Simulation summary

PBEsol predicts that a film with its surfaces parallel to the (001) planes of Zr3Sn (thickness: approx. 10 Å) has a work function of 4.15 eV.
PBEsol predicts that Sc4Zn3Si (R-3m) has an elastic constant C33 of 192.5 GPa, an elastic constant C44 of 41.09 GPa, a Poisson's ratio (Hill average) of 0.269, a longitudinal speed of sound in a polycrystal of 5.660 km/s, a transverse speed of sound in a polycrystal of 3.181 km/s and an elastic Debye temperature of 404.9 K.
HSE12s predicts that a selenium-for-tellurium substitution (Se_Te) in BaLaTe2 (R-3m) (substitution level 1/14) (remark: doubtful) has a density of states within about 0.4 eV of the Fermi level of 0.392 states/eV per atom.
BEEF-vdW gives the (101) face of UCuSb2 (P4/nmm) (thickness t = 3.9 Å) (remark: doubtful: it includes the strain energy of another functional's geometry) a surface energy of 0.86 J/m².